Task: estimate the EAM (force field) result for Ni$_{4}$CuAgAl$_{2}$ in Cmmm, orthorhombic (remark: doubtful: it relaxed to a cell whose proportions differ from the given one's by over 8%).
Answer: VRH shear modulus G 26.37 GPa, polycrystalline Young's modulus (Hill) 72.37 GPa, maximum zone-centre vibrational frequency of the computational cell 311.9 cm-1, ν (Hill average) 0.372, longitudinal wave speed c$_{L}$ in a polycrystal 4.301 km s⁻¹ and polycrystalline shear wave velocity 1.941 km s⁻¹

Task: estimate the PBEsol result for HfTiZr$_{6}$Pd$_{4}$ in I4mm, tetragonal.
Answer: DOS within ~0.4 eV of E$_{F}$ 0.739 states/eV per atom, VRH shear modulus G 52.35 GPa, polycrystalline Young's modulus (Hill) 139.4 GPa, maximum zone-centre vibrational frequency of the computational cell 241.2 cm-1, HfZr$_{3}$Pd$_{2}$–TiZr$_{3}$Pd$_{2}$ mixing energy (P4mm endmembers as reference) 4.504 meV per atom and ν (Hill average) 0.332